Crystal; Space group; Method; Remark; ΔE_mix vs. R-3m PdNi and R-3m CuNi [meV/atom]
CuPdNi2; P2/m; DFT (LDA); doubtful: it includes the strain energy of another functional's geometry; -0.295
CuPd3Ni4; R-3m; r2SCAN+rVV10; doubtful: it includes the strain energy of another functional's geometry; 14.51